Simulation summary

Nb5MoN6 [P-31m, #162] / HSE / enthalpy of formation -0.96 eV atom⁻¹
V2TaNb2C5 [C2/m, #12], neutral vanadium vacancy, 30-atom cell, from the pure elements / HSE (remark: doubtful: it includes the strain energy of another functional's geometry) / formation enthalpy 4.58 eV